{"formula": "In4AlP3As2", "sg": "R3m", "case": "(11-20) surface, 4.2 Å film", "xc": "DFT-PBE", "valence band maximum below the vacuum level [eV]": 5.31}
{"formula": "In2GaAs3 (11-20)", "sg": "P3m1, no. 156", "case": "6.3 Å slab", "xc": "DFT-PBEsol", "⟨d_NN⟩ [Å]": 2.541, "slab thickness between the outermost nuclei [Å]": 4.847, "shortest interatomic distance d_min [Å]": 2.437}